Simulation summary

CCSD(T) on pairs of molecules (with Hartree-Fock, MP2 and D4 for the rest) run on orthorhombic CNCl (Pmmn) finished: E_latt from CCSD(T) = 43.5 kJ/mol